{"compound": "Ti3Cu4Sn2", "space_group": "P-62m", "method": "optB88-vdW", "cell volume per atom [Å³ per atom]": 16}
{"compound": "chalcopyrite CuBS2", "method": "WC", "cell volume per atom [Å³ per atom]": 14}